Computed values

A nanosheet of Al2SeS (in the unit cell of Ga2SeS) was studied in GLLB-SC, where its reciprocal of the direction-averaged inverse hole effective mass equals 2.950 mₑ. half-Heusler TiPtGe [F-43m, no. 216] ([001], [110] shear strain component = +3.6%) was studied in PBEsol, where its reciprocal of the direction-averaged inverse hole effective mass equals 0.643 mₑ, its strain-induced change in total energy equals 5.974 meV/atom and its shear stress component equals 3.063 GPa. Within LDA, Ca2SF2 [P-3m1] (remark: doubtful) is found to have a reciprocal of the direction-averaged inverse hole effective mass of 1.093 mₑ. rhombohedral In5GaAlP7 [R3m, no. 160] was studied in r2SCAN, where its reciprocal of the direction-averaged inverse hole effective mass equals 0.231 mₑ.